Calculated properties

crystal & symmetry & case & theory & remark & volume per atom [Å³/atom] \\
\hline
In3PAsSb & Pm & -2% biaxial strain in the (001) plane & DFT (PBEsol) & - & 28.4 \\
S$_{4}$Se$_{2}$Ta$_{2}$W & #187 & - & r2SCAN+D3(BJ) & - & 20.3 \\
AsBa$_{2}$Cs$_{2}$Sb & #99 & - & DFT (PBEsol) & doubtful & 46.8 \\
Ag$_{2}$HfRb$_{2}$Te$_{4}$ & #12 & +2% (001) biaxial strain & PET-OMat-S (machine-learned potential) & - & 33.6 \\